Calculated properties

We ran PET-OMat-S+D3(BJ) (machine-learned potential) on a sheet of Te2As2S in R-3m (1 layer) and found that its cleaving energy is 0.43 J/m².